Computed values

compound & space group & theory & formation energy [eV atom⁻¹] \\
\hline
hexagonal WNa3O4Br & P63mc & r2SCAN & -2.19 \\
orthorhombic Os6Mg15As2H36 & Imm2 & r2SCAN & -0.43 \\
orthorhombic Ga2YSr & Pmmn & PBE & -0.51 \\
rhombohedral Tl2LiRbO4 & R3m & r2SCAN & -1.16 \\
orthorhombic Ga3Hf2 & Fdd2 & r2SCAN & -0.56 \\
KCoS2 & P4/nmm & PBE & -0.59 \\
trigonal Bi3Mg4Ba2Sb & P3m1 & HSE06 & -0.81 \\
tetragonal ditantalum boride & I4/mcm & r2SCAN & -0.59 \\